Calculated properties

CdO₃Zn₂ [Cc] | r2SCAN+rVV10 | average electron effective mass 0.13 m0
Al4SiC4 [P63mc] | HSE06 with spin-orbit coupling where it matters, over all directions | average electron effective mass 0.34 m0
Li₅N₄Re [Pmmn] | r2SCAN, without spin-orbit coupling, over all directions | average electron effective mass 1.97 m0
Ag₈Ga₇InO₁₆ [C2/m], carriers: electrons | HSE06 with spin-orbit coupling where it matters, over all directions | average electron effective mass 0.37 m0
MgAl2SiN4 [Pc] | HSE06 with spin-orbit coupling where it matters, over all directions | average electron effective mass 0.35 m0
In₆O₁₂Te [R-3] | HSE06 with spin-orbit coupling where it matters, over all directions | average electron effective mass 0.23 m0
LiCaP [Pnma] | r2SCAN, over all directions | average electron effective mass 0.57 m0
As₂O₁₁Ti₄ [C2/c] | HSE06 with spin-orbit coupling where it matters, over all directions | average electron effective mass 1.44 m0
Be₂O₅Sr₃ [P2₁/c] | r2SCAN+rVV10 | average electron effective mass 0.47 m0
MgO₅Te₂ [Pbcn] | r2SCAN, without spin-orbit coupling, over all directions | average electron effective mass 1.14 m0
BiS₆Y₃ [P2₁/m] | r2SCAN+rVV10, without spin-orbit coupling, over all directions | average electron effective mass 1.16 m0
rocksalt calcium oxide [Fm-3m] | r2SCAN+rVV10 | average electron effective mass 0.57 m0; vs experimental value: CaO (phase not stated): electron mass 0.5 m_e (700 K, Hall mobility)
YBi15O24 [Pm] | r2SCAN, without spin-orbit coupling, over all directions | average electron effective mass 0.37 m0
GeIn₂N₄Zn [I-42m] | r2SCAN, without spin-orbit coupling, over all directions | average electron effective mass 0.10 m0
Ga₂O₇Si₂ [C2/c] | r2SCAN+rVV10 | average electron effective mass 0.41 m0
CGa₃N₃Si [Pm] | r2SCAN, without spin-orbit coupling, over all directions | average electron effective mass 0.26 m0
spinel zinc indate [Fd-3m] | HSE06 with spin-orbit coupling where it matters, over all directions | average electron effective mass 0.24 m0
AlO₇SbSr₃ [I4mm] | HSE06 with spin-orbit coupling where it matters, over all directions | average electron effective mass 0.56 m0
Nb₂O₈ZnZr [P2] | r2SCAN+rVV10, without spin-orbit coupling, over all directions | average electron effective mass 2.58 m0
B₂BaO₆Pb [R-3] | HSE06 with spin-orbit coupling where it matters, over all directions | average electron effective mass 0.89 m0
Bi3InTa4O16 [P2] | r2SCAN+rVV10 | average electron effective mass 2.10 m0
HgMgS₂ [P-4m2] | r2SCAN, without spin-orbit coupling, over all directions | average electron effective mass 0.20 m0
BrH₂Tb [R-3m] | DFT (r2SCAN) | average electron effective mass 0.80 m0
Sc2Ti2O7 [Fd-3m] | r2SCAN+rVV10 | average electron effective mass 1.44 m0